Simulation summary

compound, symmetry, theory, net magnetization [μB per atom]
Na₃O₄U, #139, DFT-PBEsol, 0.12